Simulation summary

amorphous In-Ga-O with In:Ga = 2:1, O atom (bonded to 2 In and 1 Ga; 2.55 Å from the defect) at an O vacancy holding two H (charge 0; as two H on metals; the missing O was bonded to 1 In and 2 Ga; nearest metals Ga at 1.9 Å, Ga at 2.0 Å, In at 2.5 Å, In at 3.1 Å and In at 3.3 Å) / r2SCAN (remark: not checked against measurements; a learned potential made the glass; with the core hole its sign may differ) / initial-state O 1s binding-energy shift (relative to its element's mean in the defect-free film): -0.41 eV / initial-state O 1s binding-energy shift (relative to the same atom without the defect): -0.14 eV
transition state for diffusion of O into the Si-terminated MnP-type RhSi(011) surface, axes b < a < c, the most weakly bound atom of an adsorbed layer of 5.1 O atoms/nm² (4 per cell), with the others left on the surface, between its most stable site on the surface and that up to 2.15 Å deep / rev-vdW-DF2 (remark: the saddle leads to a state with a displaced host atom) / largest displacement of a host atom (in the cell, from all its O atoms together): 2.12 Å / strain energy of the host lattice (in the cell, from all its O atoms together): 5.45 eV
single-atom Al on monolayer h-BN / r2SCAN+rVV10 (remark: this method missed its lab check on barriers) / hopping diffusion barrier in the easiest direction: 0.028 eV
Ti2AlN in P63/mmc, Na migration by the interstitial mechanism / PBEsol on r2SCAN geometries (remark: not checked against measurements) / migration barrier (within the (001) plane): 0.23 eV / upper bound on the migration barrier (in all three dimensions): 6.59 eV / solution energy at the highest saddle (against bulk Na): 5.12 eV
amorphous In-Zn-O with In:Zn = 2:1, In atom (bonded to 5 O; 2.66 Å from the defect) at interstitial H (charge +1; as a hydroxyl; nearest metals In at 2.6 Å, Zn at 2.6 Å, In at 2.7 Å, In at 2.7 Å and In at 3.0 Å) / HSE06 on r2SCAN geometries (remark: such values missed their lab check, which had only other elements; a learned potential made the glass; includes a lasting rearrangement of the glass) / quadrupole coupling C_Q of ¹¹⁵In: 326 MHz
HF-dosed clean amorphous InGaZnO4, 3.4 HF/nm², recoil ejection of F from the surface, PKA: F with 1 F–In bond to the surface, depth from topmost atom: 0.90 Å, direction: outward normal, cell: 1.16 nm², temperature: 0 K / r2SCAN molecular dynamics (remark: not checked against measurements; the fragment may still share charge with the slab where its flight was stopped; a learned potential made the glass) / outward kinetic energy left to the F once it has escaped (estimated after a recoil of 6.529 eV): 0.34 eV
interstitial H in amorphous In-Ga-O with an In/Ga atomic ratio of 1/2, 180-atom cell, configuration 2 / HISS + transition-state theory with r2SCAN prefactors (remark: a learned potential made the glass; the activation energy is too high, to judge by measurements) / activation energy of the defect's diffusivity (charge +1, 100 to 400 °C): 1.17 eV / log10 of the diffusivity's Arrhenius prefactor in cm²/s (charge +1, 100 to 400 °C): -1.3
non-crystalline In2O3, H atom (of a hydroxyl; nearest O at 0.993 and 1.62 Å; its O has In at 2.23 Å (which has 5 O), In at 2.27 Å (6 O), In at 2.42 Å (6 O)) at interstitial H (charge -1; as a hydroxyl; nearest metals In at 2.6 Å, In at 2.7 Å, In at 2.7 Å, In at 2.8 Å and In at 2.9 Å) / HSE06 on r2SCAN geometries (remark: such values missed their lab check, which had only other elements; a learned potential made the glass; it may ionize in a larger cell; metals trap two of the electrons, and in HSE06 such forms are almost never as stable as charge +1; includes a lasting rearrangement of the glass) / quadrupole coupling C_Q of ²H: 0.208 MHz / field-gradient asymmetry η: 0.00
clean hexagonal La2O3(0001), F atom (bonded to 3 La of the surface; F-surface La 2.51 to 2.62 Å; one of 2 alike) of reacted hexafluorobutadiene (split into 3 × F (on La) and C4F3 (on La and O)), surface coverage 0.83 nm⁻² / PBEsol ΔSCF on r2SCAN+rVV10 geometries (remark: not checked against measurements; other products may be lower; a little less sure, as it converged slowly) / core-level F 1s binding-energy shift (relative to F bonded to C in gaseous C4F6, a weighted mean over 6 such atoms): -6.06 eV
wurtzite aluminum nitride, Tc_Al center, charge +1, spin 1/2, about Cs symmetry, nucleus: Al with 4 N at 1.86 to 1.95 Å, 2.93 Å from the atom with the most spin / HSE06 (remark: the isotropic part lacks core polarization) / isotropic ²⁷Al hyperfine coupling a: 29.2 MHz / axial ²⁷Al hyperfine coupling b (A∥ = a + 2b): 2.30 MHz
β-Ga2O3 in C2/m, Zn on Ga's site next to Zn on Ga's site, in its lowest form at each charge / r2SCAN (remark: its two charges lie on unlike sites or axes; not checked against measurements) / transition level above valence band (0/-1): 0.17 eV / pressure coefficient of the transition level's height above the valence band (0/-1): -16 meV/GPa / pressure coefficient of the transition level's depth below the conduction band (0/-1): 61 meV/GPa
O interstitial near the SiO2/Si3N4 interface, 5.8 Å from interface 1 on the a-SiO2 side, q = 0: 1 O + 1 Si neighbours, q = -2: 2 Si neighbours / HSE06 (remark: one site in one model; the defect moves or rebonds away from this site; its depth differs with its charge; this method missed its lab check) / effective correlation energy U (charge -1): -1.67 eV
the reaction HF* → F* + H* on Si-terminated Mo3Si(110) precovered with 8.9 F per nm², 1.35 nm² cell / harmonic transition-state theory on optB88-vdW//rev-vdW-DF2 (remark: the same calculation in rev-vdW-DF2 missed its lab check on clean surfaces' barriers; the surface itself rearranges) / log10 of the forward rate constant in s⁻¹ (200 °C): 4.5 / log10 of the forward rate constant in s⁻¹ (300 °C): 6.0 / log10 of the forward rate constant in s⁻¹ (400 °C): 7.1 / log10 of the backward rate constant in s⁻¹ (300 °C, per site at unit coverages): 1.3
amorphous Ga-Zn-O with Ga:Zn = 5:1, O atom (bonded to 3 Ga; 3.36 Å from the defect) at an O vacancy with one H 2.9 Å away (charge -1; as H on metal; the missing O was bonded to 3 Ga; the metals nearest to the vacant site are Ga at 1.6 Å, Ga at 1.6 Å, Ga at 2.1 Å, Ga at 3.4 Å and Ga at 3.4 Å) / LAK on r2SCAN geometries (remark: such values missed their lab check; a learned potential made the glass; metals trap two of the electrons) / quadrupole coupling C_Q of ¹⁷O: 4.58 MHz
dititanium nitride in P4_2/mnm, no. 136, Rh_i center / RPBE on r2SCAN geometries (remark: not checked against measurements) / solution energy (against bulk Rh): 3.51 eV
a shorted capacitor of wurtzite Al0.86B0.14N (0001) between N-ended VN(111) electrodes, 8 cation planes thick, ordered alloy with zigzag chains of the rarer cation, rock-salt VN strained to fit the film, single domain / LDA on r2SCAN+rVV10 geometries (remark: the same calculation in HSE06 missed its lab check; an electrode reconstructed; an interface reacted; sensitive to spin) / electron barrier (interface that the polarization points away from): 3.41 eV / electron barrier (interface that the polarization points toward): 3.22 eV / hole barrier (interface that the polarization points away from): 1.15 eV / hole barrier (interface that the polarization points toward): 1.34 eV